At the r2SCAN level, Sc₂ON in R3̄m shows a r2SCAN resistivity of a square wire of width 8 nm at 300 K of 23.1 uOhm cm. According to r2SCAN, PtInGa in F-43m has an integrated solar absorptance A_sol of an optically flat surface of 24 %, a plasmonic quality factor −ε1/ε2 at 633 nm of 2.15, a R(633 nm) of 80 % and a visible light transmission (VLT) at 10 nm film thickness of 51 %. According to r2SCAN+rVV10, BaAuSb2 in P4/nmm has a calculated band gap of 0.00 eV. According to HSE06, Bi₃KO₄I₂ in Cm has an average volume per atom of 22.9 Å3/atom. According to r2SCAN, K₂NbO₄H in Cc has an ε∞ of 3.69, a min ω_opt(Γ) of 37 1/cm, a highest Γ-point phonon frequency including LO–TO splitting of 3584 1/cm and an average polar-mode frequency ⟨ω⟩ of 97 1/cm. At the HSE06 level, strontium chlorite in C2/m shows a calculated minimum direct band gap of 4.51 eV. According to r2SCAN, CuSmLi₂As₂ in P6₃mc has an average volume per atom of 18.9 Å3/atom. According to r2SCAN, RuWP in Pnma has a spin polarization of the current (negative for minority spin) of 0.0 %, an ωp,min over all directions of 2.88 eV, a maximum directional plasma frequency ωp,max of 3.62 eV, a resistivity × mean free path (ρλ) of 14.1 10⁻¹⁶ Ω m², a best-axis ρλ product of 11.3 10⁻¹⁶ Ω m² and a ρ × λ (worst-case axis) of 17.2 10⁻¹⁶ Ω m². According to the Bethe-Salpeter equation (on r2SCAN's bands), NbS₂Cl₂ in C2/m has an Eb^BSE (lowest singlet exciton) of 0.713 eV and an exciton singlet–triplet splitting of 199.2 meV. According to a learned potential, harmonic, on a structure that the potential relaxed and DFT didn't, Be₂₂NiHf₆ in Fm3̄m has a wavenumber of the lowest-lying q = 0 optical phonon computed with an ML potential (negative for an unstable mode) of 54 1/cm, an ω_max(Γ) (MLIP, no LO-TO splitting) of 627 1/cm, a lowest vibrational wavenumber among modes that double the unit cell (machine-learned force field, negative when imaginary) of 37 1/cm, a MLIP minimum phonon frequency ω_min (negative if imaginary, otherwise 0) of 0 1/cm, an upper limit of the phonon spectrum predicted by an ML potential of 628 1/cm and a ⟨ωph⟩ (ML potential) of 394 1/cm. According to r2SCAN, Sn₂Pd₃S₂ in R3̄m has a density of 7.57 g/cm3, an energy above the convex hull of competing phases of 91 meV atom⁻¹, a crystal binding energy relative to isolated atoms of 3.97 eV atom⁻¹ and a density of states at the Fermi level of 0.38 per eV per atom. According to r2SCAN+rVV10, In₂CdTe₂ in Cmc2₁ has a ΔEf of -0.26 eV atom⁻¹. At the r2SCAN+rVV10 level, MgRb₂GeCl₆ in Pmc2₁ shows a calculated minimum direct band gap of 2.94 eV. According to r2SCAN+rVV10, HgLi₂SBr₂ in Cmc2₁ has a dh of 7.1 pC/N, a minimum principal strain per unit electric field along the polar axis of -1.6 pC/N, a maximum shear-mode piezoelectric charge coefficient of 12.5 pC/N and a maximum thickness-shear electromechanical coupling coefficient k² of 1.9 %. According to r2SCAN, Rb2Cd2Si2O7 in P-31m has a maximum eigenvalue of the hole effective-mass tensor of 8.62 mₑ, an energy separation between the highest and second-highest valence bands at the VBM k-point of 0.44 eV, a minimum energy separation to the next conduction band for states near the CBM of 3.77 eV, a minimum VB1–VB2 splitting over states near the VBM of 0.26 eV, a magnitude of the exchange splitting of the conduction band edge of 0.00 eV and an abs(Ev↑ − Ev↓) of 0.00 eV. At the r2SCAN+rVV10 level, AlSnO₄B in Pnma shows a total magnetic moment per atom of 0.00 μB/atom.